Computed values

1. SnC2O6 (C222): PBE+D3 (remark: doubtful: it includes the strain energy of another functional's geometry) ΔEf -0.84 eV per atom
2. rhombohedral Co2Pd2Fe (R3m, No. 160): PET-OMat-S (machine-learned potential) atomic volume 13.0 Å^3/atom
3. fcc Ni: r²SCAN B0 218 GPa [observed: bulk modulus 186 GPa (300 K)]
4. Bi2Se3, sheet: revPBE+D3 conduction band minimum below the vacuum level 4.85 eV
5. CsAs4F13 (I-4): HSE06@PBE calculated minimum vertical band gap 7.090 eV
6. AlB3N2P2, two-dimensional structure, +3% equibiaxial in-plane strain: SCAN (remark: doubtful) conduction band minimum below the vacuum level 3.54 eV
7. Fe2Co3Ni3 (P-4m2): GGA-PBE ΔEf -0.05 eV per atom
8. tetragonal HgZn (P4/mmm, No. 123): LDA electronic DOS in a window of about ±0.2 eV centered on the Fermi energy 0.270 states/eV per atom, G_VRH 8.02 GPa, E_Hill 23.25 GPa, c11 78.03 GPa, c12 69.64 GPa, c13 68.27 GPa
9. monoclinic Si5GeN8 (Pm, No. 6), -0.75% isotropic strain within the (001) plane: GGA-PBE calculated bandgap energy 4.02 eV
10. rutile HfO2 (P4_2/mnm, No. 136): GGA-PBE (remark: doubtful: it includes the strain energy of another functional's geometry) ΔE vs. fluorite phase -62.86 meV atom⁻¹
11. trigonal CoZnTe2 (P-3m1, No. 164), +0.75% [11-20] uniaxial strain: GGA-PBEsol average transverse strain -0.292 %
12. tetragonal HfSi3N4 (P4/mmm, No. 123): GGA-PBEsol electronic DOS in a window of about ±0.2 eV centered on the Fermi energy 0.363 states/eV per atom
13. In4AlAs5 (R3m): r²SCAN conduction-band effective mass 0.03 m_e
14. hexagonal LaIr3GeSi (P6/mmm, No. 191), -4.5% isotropic strain within the (0001) plane: GGA-PBE calculated bandgap energy 0.00 eV
15. tetragonal CuO (P4_2/mmc, No. 131), -2% [100] uniaxial strain: GGA-PBE c lattice constant 5.190 Å, theoretical density 5.932 g/cc, mean nearest-neighbour distance 1.952 Å, shortest center-to-vertex distance in the O coordination polyhedron 1.948 Å, longest center-to-vertex distance in the O coordination polyhedron 1.966 Å, average transverse strain 0.509 % [observed: unstrained CuO (C2/c): density 6.45 g/cm³ (298 K)]
16. trigonal In6PAs3Sb2 (P3m1, No. 156), +1.2% isotropic strain within the (0001) plane: GGA-PBEsol electronic DOS in a window of about ±0.4 eV centered on the Fermi energy 0.500 states/eV per atom
17. KLaAu4O8 (I-4): PBE+D3 (remark: doubtful) harmonic mean of the directional hole effective masses 3.099 m_e
18. tetragonal HfSiO4 (I4_1/amd, No. 141), +4.5% [110]/[001] shear strain: GGA-PBEsol calculated minimum vertical band gap 5.731 eV
19. trigonal SnGeSe4 (P-3m1, No. 164), +1.2% [0001] uniaxial strain: LDA electronic DOS in a window of about ±0.2 eV centered on the Fermi energy 0.209 states/eV per atom, elastic strain energy 0.191 meV atom⁻¹, σ (uniaxial, tension positive) 0.240 GPa
20. tetragonal Sc2TaNbO8 (I-4, No. 82), -3% biaxial strain in (001), no Poisson relaxation: r²SCAN harmonic mean of the directional hole effective masses 1.574 m_e, direction-averaged in-plane stress σip (positive for tension) -17.55 GPa
21. HfGeO4 (P-4m2): LDA conduction-band effective mass 0.24 m_e
22. wurtzite BeS, under 20 GPa pressure: HSE06@PBE calculated bandgap energy 3.98 eV [observed: BeS (F-43m) at ambient pressure: band gap 5.5 eV]
23. triclinic LuAgAs4O12 (P-1, No. 2): PET-MAD-S 1.6 (machine-learned potential) (remark: without LO-TO splitting) ω_max(Γ) 956 1/cm
24. rhombohedral LaY4N5 (R-3m, No. 166): vdW-DF-cx (remark: doubtful: it includes the strain energy of another functional's geometry) ΔEf -1.84 eV per atom